First-principles data

When BaSrAlTaO6 (space group F-43m) is calculated with PBEsol (remark: doubtful: the cell and its end members may not have kept one structure), the ΔH_mix relative to Sr2AlTaO6 (Fm-3m) and Ba2AlTaO6 (Fm-3m) is 8.134 meV per atom.